Computed values

r²SCAN ΔSCF predicts that a metal with a share of the trapped electrons at interstitial H (charge -1; with two electrons trapped on metals) in amorphous mixed oxide of indium, gallium and zinc in the atomic proportions 3:1:1 (remark: not checked against measurements; a learned potential made the glass; most sites may ionize in a larger cell; most sites include a lasting rearrangement of the glass; most sites are probably less stable than at charge +1) has a scatter (1σ) of the core-level Ga 2p binding-energy shift (over 9 sites where that is Ga) of 0.20 eV. r²SCAN ΔSCF gives a metal with a share of the trapped electrons at interstitial H (charge -1; with two electrons trapped on metals) in amorphous mixed oxide of indium, gallium and zinc in the atomic proportions 2:1:3 (remark: not checked against measurements; a learned potential made the glass; some sites may ionize in a larger cell; most sites include a lasting rearrangement of the glass; most sites are probably less stable than at charge +1) a scatter (1σ) of the core-level Ga 2p binding-energy shift (over 5 sites where that is Ga) of 0.18 eV. LAK ΔSCF on r²SCAN geometries predicts that the nearest metal to an H on metal at an O vacancy holding one H (charge -1; with two electrons trapped on metals) in amorphous indium-gallium oxide (1:5 In:Ga) (remark: not checked against measurements; a learned potential made the glass; some sites may ionize in a larger cell; some sites include a lasting rearrangement of the glass; most sites are probably less stable than at charge +1) has a scatter (1σ) of the core-level Ga 2p binding-energy shift (over 22 sites where that is Ga) of 0.36 eV. HSE06 ΔSCF on r²SCAN geometries predicts that a metal with a share of the trapped electrons at an O vacancy holding one H (charge -1; with two electrons trapped on metals) in amorphous indium-gallium oxide (1:2 In:Ga) (remark: not checked against measurements; a learned potential made the glass; some sites aren't minima in HSE06; some sites include a lasting rearrangement of the glass; most sites are probably less stable than at charge +1) has a scatter (1σ) of the core-level Ga 2p binding-energy shift (over 17 sites where that is Ga) of 0.24 eV. r²SCAN ΔSCF predicts that the nearest metal to an H on metal at interstitial H (charge -1) in amorphous mixed oxide of indium, gallium and zinc in the atomic proportions 3:1:2 (remark: not checked against measurements; a learned potential made the glass; some sites aren't minima in HSE06; some sites include a lasting rearrangement of the glass; most sites probably have a lower form) has a scatter (1σ) of the core-level Ga 2p binding-energy shift (over 5 sites where that is Ga) of 0.21 eV and a scatter (1σ) of the core-level Zn 2p binding-energy shift (over 13 sites where that is Zn) of 0.22 eV. HSE06 ΔSCF on r²SCAN geometries gives a metal with a share of the trapped electrons at interstitial H (charge -1; with two electrons trapped on metals) in amorphous mixed oxide of indium, gallium and zinc in the atomic proportions 1:1:4 (remark: not checked against measurements; a learned potential made the glass; most sites may ionize in a larger cell; some sites aren't minima in HSE06; some sites include a lasting rearrangement of the glass; most sites are probably less stable than at charge +1) a scatter (1σ) of the core-level Ga 2p binding-energy shift (over 5 sites where that is Ga) of 0.50 eV.